crystal & space group & theory & estimated position of the lowest-energy 4f–5d absorption of trivalent cerium [eV] \\
\hline
Ca1 Mg1 Mo2 O8 & C2/m, monoclinic & r2SCAN+U ΔSCF, scaled to measurement & 3.46 \\
Al1 Ca1 Lu1 O4 & Pnma, orthorhombic & r2SCAN+U ΔSCF, scaled to measurement & 2.48 \\